When a (11-20) slab of rhombohedral calcium cobalt oxide (Ca4CoO6) [R-3c, rhombohedral] is calculated with r2SCAN meta-GGA, the adsorption energy of whole CH4 in the try's functional is -0.19 eV. We ran r²SCAN+rVV10 on the orthorhombic indium monoiodide (010) surface [Cmcm, orthorhombic] and found that its adsorption energy of whole CH4 in the try's functional is -0.12 eV.